First-principles data

Compound; Symmetry; System; Functional; Remark; Magnetization M [μ_B/atom]
BaMnIrAs2; I-4m2; (100) surface, 7.9 Å slab; GGA-PBEsol; not the ground state; 0.54
TbRh2Ge2; I4/mmm; (100) surface, 8.2 Å slab; HSE06; -; 1.27
barium vanadium trisulfide (BaVS3); -; slab cut parallel to the (110) plane, approximately 11 Å thick, with Te on the outermost S sites; GGA-PBEsol; -; 0.09
NiBi2O6; P42/mnm; -; HSE06; doubtful; 0.22